Task: estimate the HSE06 result for a neutral C vacancy in Hf8C2N3 (C2/m) (26-atom cell).
Answer: density of states within about 0.4 eV of the Fermi level 0.350 states/eV per atom

Task: estimate the r2SCAN+D3(BJ)-ATM result for Zr substituting for Pd in Pd (Fm-3m) (1 in 27).
Answer: substitution energy -4.26 eV

Task: estimate the TM result for a (110)-oriented cubic HfPdCuIn surface (F-43m) (6.8 Å film).
Answer: work function 4.35 eV

Task: estimate the HSE06 result for a (10-10)-oriented rhombohedral KIBr2 surface (R-3m) (9.1 Å film).
Answer: surface energy 0.11 J/m2

Q: What does r2SCAN+rVV10 give for monoclinic Pb5SnS6 (C2/m)?
A: The volume is 25.9 Å³/atom.

Task: estimate the PBEsol result for a (001)-oriented trirutile-type nickel tantalate surface (9.0 Å film).
Answer: ionization energy 6.22 eV

Q: What does r2SCAN+SOC give for the neutral point defect V_Ge (next to 6 Pt and 2 Si) in monoclinic Pt7PdGe2Si6 (Pm) (32-atom cell, from the pure elements) (remark: doubtful: it includes the strain energy of another functional's geometry)?
A: The formation energy is 0.50 eV.

Q: What does r2SCAN+rVV10 give for the point defect Mn_Ir (next to 8 Ir and 4 Rh) in tetragonal VIr6Rh (P4/mmm) (1 in 24)?
A: The density of states within about 0.4 eV of the Fermi level is 0.847 states/eV per atom, the spin polarisation near the Fermi level is 1.73 %, the net spin moment of the cell is 3.862 μB and the largest spin moment on one atom is 3.670 μB.